Calculations on rhombohedral Ni2IrCoHf2Si6 in R3m (superlattice, 2/2 stacking) with r2SCAN meta-GGA yield a density of 8.237 g/cc, a mean nearest-neighbour distance of 2.370 angstrom, a lattice parameter a of 3.922 angstrom, a lattice parameter c of 81.18 angstrom, an average distance from Co to its 8 nearest neighbors of 2.391 angstrom and an average distance from Ir to its 8 nearest neighbors of 2.495 angstrom.

With HSE06 hybrid DFT, we obtain for monoclinic Zn2C3 in C2/m (remark: doubtful) a mean atomic volume of 11.8 Å3/atom.

With BLYP, we obtain for rhombohedral AlScCu2O4 in R-3m (superlattice, 1/1 stacking) a stiffness matrix element C44 of 27.00 GPa, a Poisson's ratio from the Hill-averaged bulk and shear moduli of 0.325, a polycrystalline P-wave velocity of 6.679 km s⁻¹, a polycrystalline transverse sound velocity of 3.402 km s⁻¹ and a Debye temperature ΘD from the average sound velocity of 494.2 K.

Calculations on stannite copper cadmium germanium sulfide with DFT (PBEsol) yield a heat of formation of -0.45 eV/atom.